rev-vdW-DF2//r2SCAN+rVV10 predicts that the etch step (*Si)3SiF + H2O(g) → (*Si)2SiF(OH) + *SiH (H2O breaking the Si-Si back bond) on Si(111) with one H bonded to every outermost Si atom (1.15 nm² supercell) (remark: r2SCAN+rVV10 missed its lab check on barriers) has a ΔE‡ relative to the adsorbed state of 1.65 eV, a transition-state energy relative to the separated reactants of 1.46 eV and a reverse activation energy of 1.61 eV.

RPBE//r2SCAN+rVV10 predicts that the reaction O-MoCl2(OH)2* + H2O → O-MoCl(OH)3* + HCl (co-reactant's ligand exchange; following O-H* + MoCl5 → O-MoCl4* + HCl and then O-MoCl4* + H2O → O-MoCl3(OH)* + HCl and then O-MoCl3(OH)* + H2O → O-MoCl2(OH)2* + HCl; the grafted Mo is bonded to one O of the surface) on hydroxylated α-cristobalite SiO2(101) with 4.9 single silanols per nm² (1.63 nm² supercell) (remark: r2SCAN+rVV10 missed its lab check on barriers; a lower path may exist; other bonds change too) has a transition-state energy relative to the adsorbed state of 0.50 eV, a transition-state energy relative to the separated reactants of 0.27 eV, a reverse barrier height with respect to an intermediate of 0.44 eV and an overall kinetic barrier for reaction and desorption (largest cumulative climb between any state and a later one) of 0.50 eV.